Within PBEsol ΔSCF on r2SCAN geometries, Sr on Hf's site next to a vacancy of O in monoclinic HfO2 (P21/c) (charge -2, on the O site with 3 Hf at 2.04 to 2.14 Å, atom: Sr with 6 O at 2.28 to 2.56 Å, part of the defect) (remark: such values missed their lab check, which had only other elements) is found to have a Sr 3d core-level shift with respect to Sr_Hf in the -2 charge state of 0.11 eV.
The (Sr_La–Vac_O) defect complex in rhombohedral perovskite LaAlO3 (charge +1, atom: Sr with 11 O at 2.58 to 2.79 Å and 3 Al at 3.20 to 3.26 Å, part of the defect) was studied in r2SCAN ΔSCF (remark: such values missed their lab check, which had only other elements), where its Sr 3d core-level shift with respect to Sr_La in the -1 charge state equals 0.39 eV, its initial-state contribution to the Sr 3d core-level shift relative to substitutional Sr on the La site in charge state -1 equals 0.38 eV and its core-hole screening contribution to the Sr 3d binding-energy shift with respect to substitutional Sr_La with charge -1 equals 0.01 eV.